Zn2HgS3 in Cmc21, (110) slab, film 7.6 angstroms in thickness by HSE12 → CBM depth below vacuum 3.71 eV
In2BPAs2 in Imm2, (100) slab, film 7.6 angstroms in thickness by HSE06 → CBM depth below vacuum 4.23 eV
ScSbS3 in P21/m, 2D slab, 2 ML by LDA → CBM depth below vacuum 5.16 eV
ZnSr2O2I2 in I4/mmm, 2D slab, 3 ML by r²SCAN+D4 → CBM depth below vacuum 3.36 eV
Sn4TiSe10, 2D slab by HISS → CBM depth below vacuum 5.57 eV
ZrP2O6F2 in P-3m1, sheet, 2 layers by rVV10 → CBM depth below vacuum 3.93 eV
Ag2Se in Pnma, (001) slab, film 13.8 angstroms in thickness by TM → CBM depth below vacuum 5.12 eV
CrPS3Te, Co_Cr in a sheet, 1/6 substitution by HISS → CBM depth below vacuum 4.54 eV
BiLaO2Se in P21/m, (010) slab, film 6.1 angstroms in thickness by mTASK → CBM depth below vacuum 0.95 eV
MgCd4SeTe4 in Cm, (010) surface, 4.5 Å film by r2SCAN → CBM depth below vacuum 3.29 eV
BiNa3 in P-3c1, (0001) slab, film 14.4 angstroms in thickness by HSE12s+SOC → CBM depth below vacuum 2.64 eV
Al2GaAs3 in Pmn21, (100) slab, film 6.0 angstroms in thickness by r2SCAN → CBM depth below vacuum 4.89 eV